Calculated properties

| compound | space group | case | theory | result | measured |
|---|---|---|---|---|---|
| Al₅P₃As₂ | R3m | - | DFT-PBE | density 2.864 g/cm³; mean distance to the nearest neighbour 2.406 Å; lattice constant a 3.956 Å; lattice constant c 48.47 Å; mean distance from the Al site to its 4 nearest neighbours 2.423 Å | - |
| Pb₂TiBeSr | P4/nmm | - | DFT-PBE | density 7.454 g/cm³; mean distance to the nearest neighbour 2.853 Å; lattice constant a 4.598 Å; lattice constant c 11.78 Å; mean distance from the Sr site to its 16 nearest neighbours 3.614 Å | - |
| TiZrAs₂ | P3m1 | P3m1 ordering, 23% unlike pairs | DFT-PBEsol | density 6.534 g/cm³; mean distance to the nearest neighbour 2.595 Å; lattice constant a 3.698 Å; lattice constant c 24.80 Å | - |
| AlNbHfC | P3m1 | - | DFT-r2SCAN | density 8.349 g/cm³; mean distance to the nearest neighbour 2.389 Å; lattice constant a 3.171 Å; lattice constant c 28.35 Å | - |
| W₂Ni | Fm-3m | - | DFT-PBEsol | density 15.20 g/cm³; mean distance to the nearest neighbour 2.473 Å; lattice constant a 5.712 Å; mean distance from the W site to its 4 nearest neighbours 2.473 Å | - |
| AlN | Fm-3m | -1.5% biaxial strain in the (110) plane | DFT-r2SCAN | density 4.222 g/cm³; mean distance to the nearest neighbour 1.992 Å; shortest distance from N to its first shell of neighbours 1.992 Å; longest distance from N to its first shell of neighbours 2.012 Å; strain normal to the (110) plane 0.416 % | unstrained AlN (wurtzite, P63mc): density 3.26 g/cm³ (300 K) |
| SnCu₂MgTe₄ | I-4 | - | DFT-PBEsol | density 5.524 g/cm³; mean distance to the nearest neighbour 2.611 Å; lattice constant a 6.169 Å; lattice constant c 12.33 Å; mean distance from the Sn site to its 4 nearest neighbours 2.816 Å | - |
| MgCaOS | R3m | - | DFT-PBEsol | density 3.019 g/cm³; mean distance to the nearest neighbour 2.409 Å; lattice constant a 3.518 Å; lattice constant c 17.31 Å; mean distance from the Ca site to its 3 nearest neighbours 2.381 Å | - |